Simulation summary

Formula & Space group & Case & Theory & Remark & Result \\
\hline
ordered Hf₀.₅Zr₀.₅O₂ & Pc & S-on-O substitution (S_O), polar orthorhombic phase, Hf and Zr in alternate (001) planes, charge -1, spin 1/2, on the O site with 1 Hf and 2 Zr at a mean 2.11 Å, about C1 symmetry, nucleus: Zr with 7 O at 2.01 to 2.34 Å, 3.83 Å from the atom with the most spin & DD-PBE0 on HSE06 geometries & - & site spin magnetisation (Voronoi-cell integration) 0.024 electrons \\
Ru & P6₃/mmc & brittle cleavage along a (0001) sheet of Ir solutes occupying Ru lattice sites, 3.95 Ir per nm² or 1 per 4 primitive cells of the plane, neutral cell, cut between atomic planes 2.13 Å apart, with Ir in the crystal before cleaving & r2SCAN meta-GGA & - & q_Bader(Ir) -0.41 e; d_min(Ir-Ru) 2.648 Å \\
adsorbed Au monomer at a type-B step (triangular microfacet) on Mg(0001) & - & - & transition-state theory on RPBE with r²SCAN+rVV10's prefactor & the same calculation in r2SCAN+rVV10 missed its lab check on barriers; the adatom is metastable, as it's lower once it enters or rearranges the surface & k_hop,down per path (T = 25 °C) 3.8e+08 s⁻¹; k_hop,down per path (T = 100 °C) 2e+09 s⁻¹; k_hop,down per path (T = 250 °C) 1.4e+10 s⁻¹; k_hop,down per path (T = 400 °C) 4e+10 s⁻¹ \\
Ge & - & pair made of P on a lattice site and a Ge vacancy (P_Ge–V_Ge), net spin 1 μB at charge 0 and 0 μB at charge -1 & HSE06 hybrid DFT & the spin is unsure; depends on the cell's size; such values missed their lab check & reorganisation energy λ for q = 0, starting at the q = -1 equilibrium geometry 0.09 eV; Huang–Rhys S of the final charge state 0 after a vertical transition at the geometry of charge state -1 8.0; effective phonon frequency ħΩ for charge state 0 in the 0/-1 configuration coordinate diagram 11 meV; reorganisation energy λ for q = -1, starting at the q = 0 equilibrium geometry 0.14 eV; Huang–Rhys S of the final charge state -1 after a vertical transition at the geometry of charge state 0 11; effective phonon frequency ħΩ for charge state -1 in the 0/-1 configuration coordinate diagram 13 meV \\